{"compound": "ZrSe2", "space_group": "P21/m", "system": "at 600 K", "method": "DFT-r2SCAN", "lattice thermal conductivity (a) [W/(m K)]": 1.8, "lattice thermal conductivity (b) [W/(m K)]": 2.9, "lattice thermal conductivity (c) [W/(m K)]": 3.3}